Calculated properties

At the DFT-HSE06 level, a (101)-oriented slab of Ir3Si (thickness ≈ 11 Å) shows a density of states within about 0.2 eV of the Fermi energy of 0.432 states/eV per atom.
At the SevenNet-l3i5 (machine-learned potential) level, tetragonal YFePdSi2 (I-4m2, #119) shows a ΔH_f of -0.76 eV atom⁻¹.
According to DFT-r2SCAN, a neutral Pt vacancy in tetragonal CaPtZnAl2 (I4mm, #107) (supercell of 25 atoms) has a density of states within about 0.4 eV of the Fermi energy of 0.453 states/eV per atom.
According to PET-OMat-S (machine-learned potential), orthorhombic Pd3In2Sb (Cmcm, #63) (remark: without LO-TO splitting) has a maximum zone-center phonon frequency (no LO-TO splitting) of 207 cm^-1.
At the vdW-DF3-opt1 level, a (100) slab of tetragonal MgLaRhSi2 (I-4m2, #119) (thickness t = 10.3 Å) shows a density of states within about 0.2 eV of the Fermi energy of 0.609 states/eV per atom.
According to DFT-r2SCAN, trigonal RbKPb2As2 (P3m1, #156) has an a-axis lattice constant of 4.322 Å and a lattice parameter c of 12.78 Å.
At the PBEsol+DMFT level, a (010) slab of monoclinic LiFePb2O6 (C2/c, #15) (thickness t = 7.9 Å) (remark: not the ground state) shows a largest long-lived d-shell local moment in the paramagnetic state of 3.882 Bohr magnetons and a largest equal-time local magnetic moment of any d shell of 4.006 Bohr magnetons.
According to r²SCAN+rVV10, Al replacing Sn (next to 3 Si and 1 Sn) in trigonal ordered Sn0.3125Ge0.4375Si0.25 (P3m1, #156) (1 out of 15) (remark: doubtful) has a total spin moment per cell of 0.269 Bohr magnetons and a largest atomic spin magnetic moment of 0.023 Bohr magnetons.
At the DFT-HSE06 level, the (100) surface of FeCoSn4 (I422) (9.5 Å film) (remark: doubtful: the cells may be in different spin or electronic states, so their differences needn't come from the stated change) shows a density of states within about 0.2 eV of the Fermi energy of 0.354 states/eV per atom, a spin polarisation of the electronic states near the Fermi level of -6.20 % and a largest atomic spin magnetic moment of 2.902 Bohr magnetons.
According to DFT-PBEsol, a (100) slab of tetragonal Co2Ni3Cu2 (I4mm, #107) (thickness t = 3.7 Å) has a calculated band gap of 0.00 eV.
According to DFT-PBEsol, a (100) slab of tetragonal V2In (I4/mmm, #139) (thickness t = 7.9 Å) has a density of states within about 0.2 eV of the Fermi energy of 1.206 states/eV per atom.
According to DFT-HSE06, a (100) slab of tetragonal CoPtNi2 (I4/mmm, #139) (thickness t = 3.6 Å) (remark: doubtful: it includes the strain energy of another functional's geometry) has a surface formation energy of 1.64 J m⁻².